crystal, system, theory, distance from the B solute to the nearest Ru atom [Å], Q_Bader(B solute) [e], atomic volume of the B solute (Voronoi) [Å^3]
B at the (11-21)[1-100] symmetric tilt grain boundary in hcp Ru, "most stable site, one solute atom per 0.84 nm²", r²SCAN, 1.95, -0.04, 8.8